According to r²SCAN, an O atom (bonded to 2 In and 1 Zn; to 2 In and 2 Zn without the defect; 2.47 Å from the defect) at an O vacancy (charge +2; the missing O was bonded to 3 In; nearest metals In at 1.9 Å, In at 2.3 Å, In at 2.3 Å, Ga at 3.0 Å and Ga at 3.5 Å) in amorphous InGaZnO4 quenched at 3 K/ps (remark: such values missed their lab check; a learned potential made the glass) has a quadrupole coupling C_Q of ¹⁷O of 5.84 MHz and a field-gradient asymmetry η of 0.07.